Computed values

formula & system & theory & remark & result \\
\hline
amorphous In-Ga-O with In:Ga = 1:5 & Ga atom (bonded to 4 O; 3.62 Å from the defect) at interstitial H (charge -1; as a hydroxyl; nearest metals Ga at 2.5 Å, Ga at 2.6 Å, Ga at 2.8 Å, Ga at 3.0 Å and Ga at 3.2 Å) & LAK on r²SCAN geometries & such values missed their lab check; a learned potential made the glass; metals trap two of the electrons, and in HSE06 such forms are almost never as stable as charge +1; includes a lasting rearrangement of the glass & nuclear quadrupole coupling constant C_Q of ⁷¹Ga -19.4 MHz \\
amorphous In-Ga-Zn oxide (In:Ga:Zn = 2:3:1) & Ga atom (bonded to 4 O; 3.32 Å from the defect) at interstitial H (charge +1; as a hydroxyl; nearest metals Ga at 2.5 Å, Zn at 2.6 Å, Zn at 2.8 Å, In at 2.9 Å and In at 2.9 Å) & r2SCAN & such values missed their lab check; a learned potential made the glass & nuclear quadrupole coupling constant C_Q of ⁷¹Ga -1.4 MHz; electric field gradient asymmetry parameter 0.84 \\
amorphous Ga-Zn-O with Ga:Zn = 5:1 & Ga atom (bonded to 5 O; to 4 O without the defect; 1.83 Å from the defect) at an O vacancy with one H 3.9 Å away (charge +1; as H on metal; the missing O was bonded to 3 Ga; the metals nearest to the vacant site are Ga at 1.8 Å, Ga at 2.1 Å, Ga at 2.4 Å, Ga at 2.9 Å and Ga at 3.2 Å) & LAK on r²SCAN geometries & such values missed their lab check; a learned potential made the glass & nuclear quadrupole coupling constant C_Q of ⁷¹Ga -11.4 MHz \\
amorphous Ga-Zn-O with Ga:Zn = 2:1 & Ga atom (bonded to 4 O at 1.82 to 1.94 Å), defect-free quenched configuration #6 & LAK on r²SCAN geometries & such values missed their lab check; a learned potential made the glass & nuclear quadrupole coupling constant C_Q of ⁷¹Ga -21.5 MHz \\
amorphous In-Ga-Zn oxide (In:Ga:Zn = 1:4:1) & Ga atom (neighbours O at 1.83, 1.90, 1.94, 1.99 and 2.05 Å; nearest metal Ga at 2.89 Å; 2.41 Å from the defect) at interstitial H (charge +1; as a hydroxyl; nearest metals Ga at 2.4 Å, Ga at 2.4 Å, Ga at 2.8 Å, Zn at 3.0 Å and Ga at 3.1 Å) & LAK on r²SCAN geometries & such values missed their lab check; a learned potential made the glass & nuclear quadrupole coupling constant C_Q of ⁷¹Ga 21.9 MHz; electric field gradient asymmetry parameter 0.60 \\
amorphous mixed oxide of indium, gallium and zinc in the atomic proportions 3:2:1 & Ga atom (bonded to 4 O; 2.60 Å from the defect) at interstitial H (charge -1; as a hydroxyl; nearest metals Ga at 2.6 Å, Ga at 2.6 Å, In at 2.6 Å, Ga at 2.6 Å and In at 2.7 Å) & HSE06 on r²SCAN geometries & such values missed their lab check; a learned potential made the glass; it may ionize in a larger cell; metals trap two of the electrons, and in HSE06 such forms are almost never as stable as charge +1 & nuclear quadrupole coupling constant C_Q of ⁷¹Ga 17.1 MHz \\
amorphous form of Ga$_{2}$O$_{3}$ & Ga atom (bonded to 6 O; 2.85 Å from the defect) at interstitial H (charge -1; as H on metal; nearest metals Ga at 1.6 Å, Ga at 1.8 Å, Ga at 2.8 Å, Ga at 2.8 Å and Ga at 3.0 Å) & HSE06 on r²SCAN geometries & such values missed their lab check; a learned potential made the glass; usually not the lowest form at this charge; includes a lasting rearrangement of the glass & nuclear quadrupole coupling constant C_Q of ⁷¹Ga 14.4 MHz \\
amorphous Ga-Zn oxide (Ga:Zn = 1:1) & Ga atom (bonded to 4 O at 1.83 to 1.87 Å) (the lower in coupling of 2 such), defect-free, quenched sample 7 & r²SCAN with semicore states & such values missed their lab check; a learned potential made the glass & nuclear quadrupole coupling constant C_Q of ⁷¹Ga 15.9 MHz \\
amorphous mixed oxide of indium, gallium and zinc in the atomic proportions 1:2:1 & Ga atom (bonded to 4 O; 3.33 Å from the defect) at interstitial H (charge -1; as a hydroxyl; nearest metals Ga at 2.4 Å, Ga at 2.5 Å, In at 3.1 Å, Ga at 3.3 Å and Ga at 3.3 Å) & r2SCAN & such values missed their lab check; a learned potential made the glass; metals trap two of the electrons, and in HSE06 such forms are almost never as stable as charge +1; includes a lasting rearrangement of the glass & nuclear quadrupole coupling constant C_Q of ⁷¹Ga 16.9 MHz; electric field gradient asymmetry parameter 0.85 \\
amorphous In-Ga-O with In:Ga = 3:1 & Ga atom (neighbours O at 1.83, 1.87 and 1.96 Å; H at 1.53 Å; nearest metal In at 3.04 Å; 1.53 Å from the defect) at an O vacancy holding two H (charge 0; as two H on metals; the missing O was bonded to 2 In and 2 Ga; nearest metals Ga at 1.8 Å, In at 2.3 Å, Ga at 2.5 Å, In at 2.6 Å and Ga at 3.5 Å) & HSE06 on r²SCAN geometries & such values missed their lab check; a learned potential made the glass; the sign means little, as η is near 1 & nuclear quadrupole coupling constant C_Q of ⁷¹Ga 25.9 MHz; electric field gradient asymmetry parameter 0.96 \\
amorphous In-Ga-O with In:Ga = 1:2 & Ga atom (bonded to 4 O; 3.72 Å from the defect) at an O vacancy holding one H (charge -1; as H on metal; the missing O was bonded to 2 In and 2 Ga; nearest metals In at 1.8 Å, Ga at 2.0 Å, In at 2.1 Å, Ga at 2.5 Å and Ga at 3.7 Å) & HSE06 on r²SCAN geometries & such values missed their lab check; a learned potential made the glass; metals trap two of the electrons, and in HSE06 such forms are almost never as stable as charge +1 & nuclear quadrupole coupling constant C_Q of ⁷¹Ga -17.6 MHz \\
amorphous mixed oxide of indium, gallium and zinc in the atomic proportions 3:1:1 & Ga atom (bonded to 5 O; 3.70 Å from the defect) at an O vacancy with one H 3.9 Å away (charge +1; as H on metal; the missing O was bonded to 1 In and 3 Zn; the metals nearest to the vacant site are Zn at 2.0 Å, Zn at 2.1 Å, Zn at 2.4 Å, In at 2.5 Å and In at 3.0 Å) & r2SCAN & such values missed their lab check; a learned potential made the glass & nuclear quadrupole coupling constant C_Q of ⁷¹Ga 14.9 MHz; electric field gradient asymmetry parameter 0.59 \\
amorphous In-Ga-Zn oxide (In:Ga:Zn = 1:3:2) & Ga atom (bonded to 4 O; 1.61 Å from the defect) at an O vacancy (charge 0; the missing O was bonded to 3 Ga; nearest metals Ga at 1.6 Å, Ga at 2.5 Å, Zn at 2.6 Å, Ga at 2.6 Å and Ga at 3.3 Å) & LAK on r²SCAN geometries & such values missed their lab check; a learned potential made the glass & nuclear quadrupole coupling constant C_Q of ⁷¹Ga 43.9 MHz \\
amorphous In-Ga-O with In:Ga = 2:1 & Ga atom (with a share of the trapped electrons; neighbours O at 1.90, 1.91 and 1.92 Å; nearest metal Ga at 2.55 Å; 1.57 Å from the defect) at an O vacancy (charge 0; the missing O was bonded to 2 In and 2 Ga; nearest metals Ga at 1.6 Å, Ga at 1.7 Å, In at 2.6 Å, In at 2.8 Å and Ga at 3.4 Å) & LAK on r²SCAN geometries & such values missed their lab check; a learned potential made the glass; includes a lasting rearrangement of the glass; the sign means little, as η is near 1 & nuclear quadrupole coupling constant C_Q of ⁷¹Ga -14.4 MHz; electric field gradient asymmetry parameter 0.94 \\
amorphous In-Ga oxide (In:Ga = 1:1) & Ga atom (bonded to 5 O; 3.47 Å from the defect) at an O vacancy holding one H (charge -1; as H on metal; the missing O was bonded to 2 In and 2 Ga; nearest metals Ga at 2.3 Å, In at 2.3 Å, Ga at 2.5 Å, In at 2.7 Å and Ga at 2.8 Å) & r2SCAN & such values missed their lab check; a learned potential made the glass; it may ionize in a larger cell; metals trap two of the electrons, and in HSE06 such forms are almost never as stable as charge +1 & nuclear quadrupole coupling constant C_Q of ⁷¹Ga -8.4 MHz; electric field gradient asymmetry parameter 0.25 \\